Calculated properties

At the r2SCAN+SOC level, HfO$_8$Ti$_2$W (P$\bar{4}$m2) shows a density of states within about 0.4 eV of the Fermi energy of 0.234 states/eV per atom.
At the DFT (r2SCAN) level, Ba2MgAu6Si (R-3m) shows a density of states within about 0.4 eV of the Fermi energy of 0.381 states/eV per atom.
According to DFT (PBEsol), Au$_9$Ca$_3$Sn$_2$ (C2/m) (remark: doubtful: it relaxed to a cell whose proportions differ from the given one's by over 8%) has a density of states within about 0.4 eV of the Fermi energy of 0.379 states/eV per atom.
According to DFT (PBEsol), a neutral Ti-on-Zr antisite (site 3 of 3) in Zr5Ti3N8 (P2/m) (32-atom cell) has a density of states within about 0.4 eV of the Fermi energy of 0.382 states/eV per atom.
According to DFT (PBEsol), Li substituting for Cu (4-fold site) in Sr2AgCu3As4 (C222) (1 in 9) has a density of states within about 0.4 eV of the Fermi energy of 0.327 states/eV per atom.
According to DFT (PBEsol), a neutral cobalt antisite on the manganese site in a sheet of CoMn$_2$O$_6$ (27-atom cell) (remark: not the ground state; doubtful: the moment doesn't fit the electron count, so bands are partly filled on this k-mesh) has a density of states within about 0.4 eV of the Fermi energy of 0.636 states/eV per atom, a spin polarisation near the Fermi level of -1.22 %, a net spin magnetisation per cell of 15.97 Bohr magnetons and a maximum local spin moment of 2.510 Bohr magnetons.
At the r2SCAN+SOC level, a neutral strontium antisite on the indium site in Bi$_2$InSr (P4/mmm) (32-atom cell) shows a density of states within about 0.4 eV of the Fermi energy of 0.420 states/eV per atom.
At the BEEF-vdW level, rhombohedral Sb shows a density of states within about 0.4 eV of the Fermi energy of 0.194 states/eV per atom.
At the rMS-RPBEl level, a neutral Ga vacancy (next to 6 Fe, 7 Ga and 1 Zr) in ZrFe5Ga7 (C2) (26-atom cell) shows a density of states within about 0.4 eV of the Fermi energy of 0.510 states/eV per atom, a spin polarisation near the Fermi level of -19.33 %, a net spin magnetisation per cell of 18.76 Bohr magnetons and a maximum local spin moment of 2.423 Bohr magnetons.
According to r2SCAN-L, BaPd$_5$ (P6/mmm) has a density of states within about 0.4 eV of the Fermi energy of 0.867 states/eV per atom.
According to DFT (PBEsol), Al$_3$CoTa$_2$ (R$\bar{3}$m) has a density of states within about 0.4 eV of the Fermi energy of 0.772 states/eV per atom.
According to DFT (PBEsol), lead at the aluminum position in cubic Al$_3$Ti (1 in 24) has a density of states within about 0.4 eV of the Fermi energy of 0.586 states/eV per atom.